Simulation summary

RbAu3Ge (rubidium gold germanide) [R3m, #160] | DFT (LDA) | calculated energy band gap: 0.0 eV
Rb4TlBr5 (rubidium thallium bromide) [I4, #79] | HSE12s (remark: doubtful) | direction-averaged hole mass m_h (harmonic mean): 1.130 m_e
SnSiO4 [Cmmm], +2% uniaxial strain along [001] | DFT (r2SCAN) (remark: without LO-TO splitting) | maximum zone-center phonon frequency (no LO-TO splitting): 854 cm-1
HfTi2V6Mn3 intermetallic [Immm, #71], (001) plane strained biaxially by -3.6% | hybrid DFT (HSE06) | cell volume per atom: 13 Å³ per atom
BaCu2In intermetallic [R-3m, #166] | hybrid DFT (HSE06) | bulk modulus B: 43 GPa
MnO3Si [R-3, #148] | rigid-ion Morse (force field) | lowest optical-branch frequency at the BZ center (negative for an imaginary mode): 161.8 cm-1
GaS (gallium sulfide) [R-3m, #166] | rev-vdW-DF2 | heat of formation: -0.7 eV/atom [lab value: GaS (P63/mmc): formation enthalpy = -46.4 kcal/mol (298 K, combustion calorimetry)]
Ba2V2Se2OF2 [I4/mmm] | GAM (remark: not the ground state) | electron spin polarization in an energy window around E_F: 99.53 % | largest local spin magnetic moment μ_spin: 2.675 Bohr magnetons
Ca2TaN3 (calcium tantalum nitride) [C2/c, #15] | G0W0+BSE | 589 nm refractive index with excitonic contributions included: 2.583
CaBi2O4 (calcium bismuth oxide) [C2/m, #12] | LAK (remark: doubtful: it includes the strain energy of another functional's geometry) | heat of formation: -1.9 eV/atom
CeSnO4 (cerium tin oxide) [P4/mmm, #123], (001) plane strained biaxially by -1.5% | SevenNet-l3i5 (machine-learned potential) (remark: without LO-TO splitting) | maximum zone-center phonon frequency (no LO-TO splitting): 592 cm-1
AsFSe5 [P1, #1] | BEEF-vdW (remark: doubtful: it relaxed to a cell whose proportions differ from the given one's by over 8%) | cell volume per atom: 32 Å³ per atom
XeCl2 [I4/mmm] | rVV10 | cell volume per atom: 40 Å³ per atom
BeCdSeTe [Pmm2, #25], (100) plane strained biaxially by +0.5% | DFT (r2SCAN) | calculated energy band gap: 1.4 eV
SrPtZn intermetallic [P4/nmm, #129] | DFT (r2SCAN) | bulk resistivity at room temperature: 13 μΩ·cm
Lu2S2Te [Immm, #71], using the Sc2S2Te cell parameters | hybrid DFT (HSE06) | nearest-neighbor distance averaged over all atoms: 2.627 Å | average Lu-site bond length (6 nearest neighbors): 2.699 Å
LiNbO3-type MgO3Sn | SOGGA11-X | calculated minimum direct band gap: 6.284 eV
ScAl3N4 (scandium aluminum nitride) [Amm2, #38], uniaxial [010] strain of -2.4% | DFT (PBEsol) | E_strained − E_unstrained: 4.674 meV/atom | applied uniaxial stress (σ > 0 for tension): -5.544 GPa
PdS3Si [C2/m, #12], uniaxial [010] strain of -2.25% | rVV10 | E_strained − E_unstrained: 4.447 meV/atom | applied uniaxial stress (σ > 0 for tension): -2.979 GPa
SrPdSb (strontium palladium antimonide) [Cmcm, #63] | r2SCAN+rVV10 | cell volume per atom: 27 Å³ per atom
TaNbWC2 (tantalum niobium tungsten carbide) [P2/m, #10] | HSE12s | electronic DOS in a window of about ±0.4 eV centered on the Fermi energy: 0.385 states/eV per atom | TaNb2C2–TaW2C2 mixing energy (R-3m endmembers as reference): -7.988 meV/atom
Mn6ZnGaSn4 intermetallic [P6/mmm, #191] | rMS-RPBEl | net magnetization: 1.3 Bohr magnetons per atom
Cd2MgSeTe2 [Imm2, #44] | DFT (LDA) | polycrystalline transverse sound velocity: 1.682 km s⁻¹ | Debye temperature from elastic constants: 180.8 K
AsMgNaO4 [I-4, #82], at 20 GPa | r2SCAN+D3(BJ)-ATM+SOC | cell volume per atom: 11 Å³ per atom